DFT results

Calculations on huntite-type ErFe3(BO3)4 in #155 with r2SCAN+U yield a V_zz(Fe) of -1.89 ×10²¹ V/m² and an asymmetry parameter of the electric field gradient at Fe of 0.41.
Calculations on tetragonal VO(H2PO4)2 in #130 with r2SCAN+U yield a shear modulus of 33.5 GPa, an E of 82.1 GPa, a negative ratio of transverse to axial strain of 0.22, a ρ of 2.74 g cm⁻³, a bulk modulus −V(∂P/∂V) of 45.9 GPa and a universal elastic anisotropy (A_U) of 1.4.
Calculations on rhombohedral EuMo6Se8 in #148 with r2SCAN meta-GGA yield an average Bader charge of Eu of 1.59 e, an average Bader charge of Mo of 0.84 e and an average Bader charge of Se of -0.83 e.
With r2SCAN meta-GGA, we obtain for tetragonal Ba2AgGa4Ge3 in #115 an unscreened intraband plasma energy of 3.60 eV, a smallest principal Drude plasma energy ħω_p of 1.50 eV, a lowest volume plasmon energy E_p of 12.17 eV, a plasmonic figure of merit −ε′/ε″ at 633 nm of 0.08, a solar absorptance at zero transmittance of 40 % and a visible transmittance T_vis at a film thickness of 10 nm of 22 %.